Within HSE06 on r2SCAN geometries, an In atom (bonded to 6 O; to 5 O without the defect; 3.85 Å from the defect) at an O vacancy (charge 0; the missing O was bonded to 2 In and 2 Zn; nearest metals In at 1.6 Å, In at 1.8 Å, Zn at 2.3 Å, Zn at 2.5 Å and Zn at 3.2 Å) in In-Ga-Zn oxide (amorphous, 3:1:1 metal atomic ratio) (remark: such values missed their lab check, which had only other elements; a learned potential made the glass; includes a lasting rearrangement of the glass) is found to have a ¹¹⁵In quadrupolar coupling constant C_Q of 299 MHz.
An O atom (bonded to 3 In and 1 Ga; 2.91 Å from the defect) at an O vacancy holding one H (charge -1; as H on metal; the missing O was bonded to 2 In and 1 Ga; nearest metals Ga at 1.5 Å, In at 2.0 Å, In at 2.6 Å, In at 3.2 Å and Ga at 3.2 Å) in amorphous indium-gallium oxide (2:1 In:Ga) was studied in HSE06 on r2SCAN geometries (remark: such values missed their lab check; a learned potential made the glass; it may ionize in a larger cell; metals trap two of the electrons, and in HSE06 such forms are almost never as stable as charge +1), where its C_Q (e²qQ/h) of ¹⁷O equals 2.35 MHz.
CoPtO₂ in R3̄m (delafossite structure, in shear on (0001) along [01-10], other stresses relaxed) was studied in r2SCAN, where its shortest interatomic distance d(Pt–O) at the highest stress for pairs that were neighbours before straining equals 2.16 angstrom, its maximum Pt–O bond length at peak stress (bonds as defined in the unstrained crystal) equals 2.16 angstrom, its shortest interatomic distance d(Co–O) at the highest stress for pairs that were neighbours before straining equals 1.88 angstrom and its maximum Co–O bond length at peak stress (bonds as defined in the unstrained crystal) equals 1.99 angstrom.
Within PBEsol on rescaled r2SCAN geometries, an unsupported (001) film with a thickness of 2.83 nm, made of Al₃Os₂ in I4/mmm (atomic layers: 20, termination: Al on Os (both faces), unrelaxed first interlayer spacing: 1.26 Å, temperature: 300 K, current direction: [110]) (remark: not checked against measurements) is found to have a ballistic conductance per unit width at E − EF = -0.2 eV of 28.8 G₀/nm, a ballistic conductance per unit width at E − EF = -0.1 eV of 23.2 G₀/nm, a ballistic conductance per unit width at E − EF = +0.1 eV of 17.6 G₀/nm and a ballistic conductance per unit width at E − EF = +0.2 eV of 15.5 G₀/nm.
An O atom (bonded to 2 In, 1 Ga and 1 Zn at 1.91 to 2.21 Å) in amorphous In-Ga-Zn oxide (In:Ga:Zn = 4:1:1) (defect-free, quenched sample 5) was studied in HSE06 on r2SCAN geometries (remark: such values missed their lab check; a learned potential made the glass), where its C_Q (e²qQ/h) of ¹⁷O equals -0.83 MHz.
Within DD-r2SCAN, a K interstitial adjacent to a C substitutional on O in α-quartz SiO₂ in P3₂21 (total magnetic moment 0 μB for q = +3 and 1 μB for q = +2) (remark: it has rearranged away from the named sites; the same atoms are lower as another defect; the pair isn't bound at some charges; an unsure charge correction; one vibration describes it poorly; such values missed their lab check) is found to have a HR factor, q = +3, starting at the q = +2 geometry of 110, an effective mode energy in charge state +3, one-dimensional +3/+2 configuration coordinate of 18 meV, a HR factor, q = +2, starting at the q = +3 geometry of 67, an effective mode energy in charge state +2, one-dimensional +3/+2 configuration coordinate of 33 meV and an emission bandwidth at 0 K for electron capture by a center of charge +3 of 0.55 eV.
A Sc substitutional on Hf adjacent to a N substitutional on O in monoclinic HfO₂ (charge +1, spin 1/2, on the O site with 3 Hf at a mean 2.08 Å, about C1 symmetry, nucleus: O with 1 N at 1.39 Å, 2 Hf at 2.25 to 2.26 Å and 1 Sc at 2.26 Å, 1.39 Å from the atom with the most spin) was studied in HSE06, where its ¹⁷O isotropic hyperfine coupling constant equals -12.1 MHz, its electron–nuclear dipolar coupling constant T for ¹⁷O (A∥ = A_iso + 2T) equals -20.9 MHz, its ¹⁷O quadrupole coupling constant equals -11.8 MHz, its electric field gradient asymmetry parameter equals 0.55, its atomic spin population (Voronoi partitioning) equals 0.112 electrons and its l = 0 projected spin population in the atom's PAW sphere equals 0.002 electrons.
A Fe substitutional on Si in beta-SiC (3C polytype, charge +1, spin 1/2, about D2d symmetry, nucleus: Si with 4 C at 1.88 to 1.89 Å, 4.36 Å from the atom with the most spin, mean of 2 alike) was studied in DD-PBE0 on HSE06 geometries (remark: the ground state is unsure; may be spin-contaminated), where its atomic spin population (Voronoi partitioning) equals 0.000 electrons.
Within rev-vdW-DF2//r2SCAN+rVV10, the ligand transfer F* + SiCl3(CH3) → Cl* + SiFCl2(CH3), which hands Cl to a top Sc atom (originally bonded to 5 F) on fivefold site of ScF₃(100) (surface unit cell of 1.62 nm²) (remark: not checked against measurements) is found to have a ΔE_ads before reaction (negative if bound) of -0.64 eV, a ΔEr from isolated reactants to desorbed products of -0.34 eV, an energy change from the separated reactants to the products as adsorbed, desorption not included of -0.69 eV and an E_des of the gaseous product of 0.36 eV.
Within harmonic transition-state theory on rev-vdW-DF2, the Al(CH₃)₂Cl* → Al(CH₃)₂* + Cl* step on Al-terminated RuAl(100) at a CH₃ precoverage of 6.5 nm⁻² (1.07 nm² surface supercell) (remark: this method missed its lab check on clean surfaces' barriers; the saddle has no imaginary mode on a rigid slab; the layer rearranges into a higher form than its reference, and a lower one may exist; may be too fast, as any rise to the separated fragments isn't counted) is found to have a log10 of the reactive uptake coefficient at 300 °C, excluding site blocking by the layer of -13.3.
Within r2SCAN+rVV10, the etch step O3(g) → O (on 1 Se) + O2 (near the surface, with no covalent bond to it) (O3 breaking its O-O bond) on WSe₂ (monolayer) (surface unit cell of 1.51 nm²) (remark: not checked against measurements) is found to have a ΔE_ads before reaction (negative if bound) of -0.33 eV.
The reaction C=C + NH3 → C(NH2)-CH of one molecule with one C=C bond in hydrogenated amorphous carbon (a-C:H) with 36% H (modelled as C96H54) (lowest found in a search over such bonds) was studied in r2SCAN+rVV10 (remark: barely checked against measurements; the glass is a bond-switching model; probably about 0.2 eV too low, to judge by coupled cluster on molecules), where its E(TS) − E(free molecule) − E(empty glass) equals 1.61 eV.
Within RPBE-D3//r2SCAN+rVV10, CF₃COOH adsorbed on the clean m-ZrO₂(1̄11) surface (coverage 0.75 per nm², reacted: split into C2O2F3 (on Zr) and H (on O), 1 O-H bond opened) (remark: not checked against measurements; other products may be lower) is found to have an E_ads for reactive adsorption from the gas phase (negative if exothermic) of -2.21 eV.
The ligand transfer O* + CF4 → O-CF3* + F*, which hands F to a top Sn atom (originally bonded to 5 O) on uncovered (110) surface of SnO₂ in the rutile structure (surface unit cell of 1.29 nm²) was studied in RPBE//r2SCAN+rVV10 (remark: not checked against measurements; sensitive to the slab's thickness), where its E(TS) − E(adsorbed state) equals 1.92 eV, its ETS − E_separated reactants equals 2.15 eV, its reverse barrier equals 3.06 eV and its maximum energy climb along the reaction path, from any state to a later one equals 2.15 eV.
A F interstitial adjacent to a F interstitial in GaN (charge -1, Cs symmetry, atom: the defect's F with the shorter distance to its nearest Ga, with 3 Ga and 1 N as neighbours) was studied in r2SCAN, where its single-atom spring constant k_max along the stiffest direction with all other atoms clamped equals 16.8 eV/Å², its on-site force constant along the intermediate principal axis (all other atoms fixed) equals 9.41 eV/Å² and its minimum principal value of the onsite force-constant tensor Φii (all other atoms clamped) equals 6.28 eV/Å².
Within rev-vdW-DF2, Ti(CH₃)Cl₃ on Al-precovered (17.1 nm⁻²), Al-terminated Al₃Ti(110) (1.4 nm² surface supercell) is found to have a net adsorbate charge (Bader partitioning of the electron density) of -0.27 e, an adsorption-induced work function change of -0.08 eV and a harmonic ν_max of the adsorbate of 3020 1/cm.
Within r2SCAN, AlNi in Pm3̄m (under uniaxial strain perpendicular to (110), in-plane lattice parameters fixed) is found to have a minimum eigenvalue of the acoustic tensor at 6% tensile strain of 20.0 GPa and a minimum eigenvalue of the acoustic tensor at 9% tensile strain of 15.0 GPa.
Within rev-vdW-DF2, the reaction MoO2(acac)2* → MoO2(acac)* + acac* on Mo(110) precovered with 9.1 O per nm² (1.75 nm² cell, acac: acetylacetonate) (remark: the barrier may be too high, as the path starts above the reactants' lowest state; DFT didn't follow the whole path) is found to have a Mo-O separation at the saddle point for the dissociating bond of 2.10 angstrom, an imaginary frequency of the transition state (magnitude, rigid slab) of 122 1/cm, a net adsorbate charge at the transition state from Bader analysis of -1.63 e and a ΔE_ZPE‡ for the forward reaction of -0.03 eV.
the splitting of adsorbed SiBrCl₃ into adsorbed SiBrCl₂ and one chlorine adatom on the silicon-terminated (210) face of HfSi (axis lengths b < c < a) was studied in rev-vdW-DF2, where its Si-Cl separation at the saddle point for the dissociating bond equals 2.15 angstrom, its imaginary frequency of the transition state (magnitude, rigid slab) equals 72 1/cm, its net adsorbate charge at the transition state from Bader analysis equals -0.39 e and its ΔE_ZPE‡ for the forward reaction equals -0.02 eV.
Within PBEsol, a-Ti₃₆Si₅₄O₁₀ (amorphized by a melt-quench cycle) (remark: not fully relaxed; a learned potential made the glass) is found to have a mass density of 3.97 g/cc.
a single Cr atom adsorbed on Pd(111) was studied in PBEsol (remark: the same calculation in r2SCAN+rVV10 missed its lab check on metal adatoms), where its adatom adsorption energy E_ads (gas-phase atom as zero, negative if bound) equals -3.444 eV.
An Al vacancy adjacent to a Ge substitutional on Al in AlN (charge 0, spin 1, about C1 symmetry, nucleus: Al with 4 N at 1.87 to 1.92 Å, 4.59 Å from the atom with the most spin) was studied in PBEsol on HSE06 geometries, where its ²⁷Al quadrupolar coupling constant equals 5.93 MHz and its atomic spin population (Voronoi partitioning) equals -0.001 electrons.
Within r2SCAN on r2SCAN+rVV10 geometries, a Zr atom (in Cl3Zr; bonded to 3 Cl, and to 3 N of the surface) of the adsorbed product of the step N-H* + ZrCl4 → N-ZrCl3* + HCl on TiN(111), with a full layer of NH in the places of the next N (coverage 1.08 per nm²) (remark: an idealized termination; the product may have lower forms) is found to have an atoms-in-molecules (AIM) charge on Zr in the ground state of 2.40 e, a net Bader charge of the core-ionized zirconium atom, core-hole charge included of 2.20 e and a number of electrons gained by the adsorbate on core-hole formation from Bader analysis, which overestimates the charge transfer of 1.01.
A Sn substitutional on Ga adjacent to a Li substitutional on Ga in β-Ga₂O₃ in C2/m (charge +1, spin 1, on the Ga site with 4 O at a mean 1.84 Å and the Ga site with 6 O at a mean 2.00 Å, about Cs symmetry, nucleus: Ga with 4 O at 1.82 to 1.86 Å, 3.31 Å from the atom with the most spin, mean of 2 alike) was studied in HSE06, where its atomic spin population (Voronoi partitioning) equals -0.002 electrons, its l = 0 projected spin population in the atom's PAW sphere equals -0.001 electrons and its site-projected net spin of p character (PAW sphere) equals -0.001 electrons.
Within HSE06 on r2SCAN geometries, an O atom (bonded to 2 In and 1 Zn; 3.97 Å from the defect) at an O vacancy with one H 2.2 Å away (charge -1; as H on metal; the missing O was bonded to 1 In and 3 Zn; the metals nearest to the vacant site are Zn at 1.6 Å, In at 1.9 Å, Zn at 2.1 Å, Zn at 2.2 Å and Zn at 3.2 Å) in amorphous indium-zinc oxide (1:3 In:Zn) (remark: such values missed their lab check; a learned potential made the glass; the structure isn't a minimum in HSE06; it may ionize in a larger cell; metals trap two of the electrons, and in HSE06 such forms are almost never as stable as charge +1; the sign means little, as η is near 1) is found to have a C_Q (e²qQ/h) of ¹⁷O of 4.09 MHz.
Within LAK on r2SCAN geometries, an O atom (bonded to 1 In and 2 Ga; 2.95 Å from the defect) at interstitial H (charge -1; as H on metal; nearest metals Ga at 1.5 Å, Ga at 1.9 Å, Ga at 2.8 Å, In at 3.0 Å and Ga at 3.1 Å) in amorphous indium-gallium oxide (1:2 In:Ga) (remark: such values missed their lab check; a learned potential made the glass; usually not the lowest form at this charge) is found to have a C_Q (e²qQ/h) of ¹⁷O of 5.09 MHz.
Within HSE06 on r2SCAN geometries, an O atom (bonded to 1 Ga and 2 Zn; to 1 Ga and 3 Zn without the defect; 3.74 Å from the defect) at interstitial H (charge -1; as a hydroxyl; nearest metals Zn at 2.4 Å, Ga at 2.5 Å, Ga at 2.6 Å, Zn at 2.7 Å and Ga at 3.0 Å) in amorphous gallium-zinc oxide (1:1 Ga:Zn) (remark: such values missed their lab check; a learned potential made the glass; metals trap two of the electrons; includes a lasting rearrangement of the glass) is found to have a C_Q (e²qQ/h) of ¹⁷O of 4.71 MHz.
Within LAK on r2SCAN geometries, an O atom (bonded to 3 In and 1 Ga; to 2 In and 1 Ga without the defect; 3.03 Å from the defect) at interstitial H (charge +1; as a hydroxyl; nearest metals Ga at 2.4 Å, In at 2.6 Å, In at 2.8 Å, In at 2.9 Å and Zn at 3.2 Å) in amorphous In-Ga-Zn oxide (In:Ga:Zn = 10:1:1) (remark: such values missed their lab check; a learned potential made the glass; includes a lasting rearrangement of the glass) is found to have a C_Q (e²qQ/h) of ¹⁷O of 2.04 MHz.
Interstitial O in HfZrO4 in Pc (net spin 1 μB at charge +1 and 0 μB at charge 0) was studied in HSE06 (remark: one charge is never the lowest (negative U); such values missed their lab check), where its emission bandwidth at 0 K for electron capture by a center of charge +1 equals 0.58 eV.
Within PBEsol, Cl diffusion along the coherent interface of Rh(111) with Ru(0001) (CSL-type match of 1:1 surface cells, in-plane rotation 0°, Ru strain -0.6% and -0.6%) (remark: the same calculation in r2SCAN missed its lab check; an idealized interface) is found to have an energy change on segregation from the lowest-energy site in bulk Rh (negative if energetically favourable) of -0.10 eV.
cubic SrTiO₃ (Pm-3m) doped with W on 3.7% of the Ti sites (6.2×10²⁰ cm⁻³) (periodically repeated neutral dopants, lattice constants fixed at the undoped r2SCAN values, no SOC) was studied in LAK on r2SCAN geometries (remark: not checked against measurements), where its EF relative to the CB edge equals 0.193 eV.
zinc-blende SiC (3C, F-43m) with 6.25% Pb substitution on the Si sublattice (3.0×10²¹ dopants/cm³) (periodically repeated neutral dopants, lattice constants fixed at the undoped r2SCAN values, no SOC) was studied in HSE06 on r2SCAN geometries (remark: not checked against measurements), where its doping-induced shift of the lowest sublevel of the split valence band edge equals -0.844 eV, its SW of the lowest VBM sublevel equals 11 %, its doping shift ΔEv of the second-lowest-energy component of the split VB edge equals 0.051 eV and its VBM spectral weight (second split component from the bottom) equals 81 %.